Computed values

Be$_{2}$Mn$_{9}$Nb$_{6}$Zr$_{2}$ (10$\bar{1}$4) [No. 187]
functional: r2SCAN meta-GGA
specific surface energy: 2.24 J/m2

CdTe [R-3], (11-20) surface
functional: r2SCAN+rVV10
VBM depth below vacuum: 5.75 eV
experiment: CdTe (F-43m): ionisation energy = 5.78 eV

TiRhInO$_{5}$ [No. 1]
functional: r2SCAN meta-GGA
mass per unit volume: 6.12 g/cm3
energy above the convex hull of competing phases: 53 meV per atom
cohesive energy: 5.39 eV/atom

ordered MnHg0.5Cd0.5 [I4/mmm], compare: mixture
functional: RPBE
V$_{0}$ (RPBE): 18.68 A^3/atom
ΔE$_{f}$ (RPBE): 0.292 eV/atom
highest RPBE on-site magnetic moment: 3.96 μB

SrNaCsSi$_{4}$ [No. 198]
functional: r2SCAN meta-GGA
net magnetic moment μ: 0.00 μB per atom

Mg$_{4}$La$_{3}$Sb$_{5}$O$_{21}$ (201) [No. 1]
functional: r2SCAN meta-GGA
remark: may be polar
specific surface energy: 1.41 J/m2

AlGaZnSe$_{4}$ [No. 82]
functional: r2SCAN+rVV10
mass per unit volume: 4.78 g/cm3
energy above the convex hull of competing phases: 2 meV per atom
cohesive energy: 3.62 eV/atom

Co$_{4}$Na$_{5}$O$_{9}$ [No. 12]
functional: r2SCAN+U
mass per unit volume: 4.76 g/cm3
energy above the convex hull of competing phases: 28 meV per atom

InRh$_{3}$Sc$_{2}$ [No. 164]
functional: r2SCAN meta-GGA
V/N: 16.4 A^3/atom

FeO(OH)·H$_{2}$O [No. 36]
functional: r2SCAN+U+rVV10
V/N: 8.1 A^3/atom

Ba3Zn3Bi4 [R-3m]
functional: r2SCAN meta-GGA
mass per unit volume: 7.28 g/cm3
energy above the convex hull of competing phases: 187 meV per atom
cohesive energy: 2.50 eV/atom
DOS at E$_{F}$: 0.22 per eV per atom

Pt$_{2}$TaB [No. 63], non-spin-polarized
functional: r2SCAN meta-GGA
mass per unit volume: 17.84 g/cm3
cohesive energy: 6.93 eV/atom
DOS at E$_{F}$: 0.244 per eV per atom

Fe5Ir7 [Cmmm]
functional: r2SCAN meta-GGA
highest magnetic moment on any atom: 3.06 μB
magnetisation μ$_{0M}$: 0.16 T
abs((N_↑ − N_↓)/(N_↑ + N_↓)) at E$_{F}$: 8 %
ferromagnetic stabilization energy relative to the lowest competing magnetic order: -64 meV per magnetic atom

CaRu2O5 [P42/mnm]
functional: r2SCAN meta-GGA
E$_{f}$: -1.67 eV/atom

ZrScF$_{7}$ [No. 63]
functional: r2SCAN+rVV10
V/N: 15.5 A^3/atom

Eu3Dy2Si3 [I4/mcm]
functional: r2SCAN meta-GGA
energy above the convex hull of competing phases: 17 meV per atom
DOS at E$_{F}$: 0.60 per eV per atom

GaAgTeS (110) [No. 9]
functional: r2SCAN+rVV10
specific surface energy: 0.46 J/m2

Fe$_{4}$ScSi$_{2}$ (211) [No. 58]
functional: r2SCAN meta-GGA
workfunction: 4.27 eV

Li6MgF8 [Fm-3m], (100) surface
functional: r2SCAN meta-GGA
specific surface energy: 0.46 J/m2

Tc$_{2}$SrK$_{2}$O$_{5}$F$_{2}$ [No. 139]
functional: HSE06 hybrid DFT
calculated bandgap energy: 2.60 eV

ZrTiCrMn3 [P63mc], (10-13) surface
functional: r2SCAN meta-GGA
specific surface energy: 2.04 J/m2

MgB$_{2}$O$_{4}$ [No. 14]
functional: HSE06 hybrid DFT
calculated bandgap energy: 8.10 eV

FeZr$_{6}$Hf$_{25}$C$_{32}$ [No. 221]
functional: GGA-PBEsol
G: 183 GPa
Young's modulus: 440 GPa

Ni$_{6}$HgO$_{7}$ (01$\bar{1}$3) [No. 164]
functional: r2SCAN+U
specific surface energy: 1.10 J/m2